First-principles data

GFN1-xTB (tight binding) gives trigonal In₅GaP₆ (indium gallium phosphide) [No. 156] a lowest optical phonon at the zone centre (negative if imaginary) of 31.07 cm⁻¹.
SevenNet-0 (machine-learned potential) predicts that orthorhombic ZrCoNiCu intermetallic [No. 47] has a lowest optical phonon at the zone centre (negative if imaginary) of 56.15 cm⁻¹.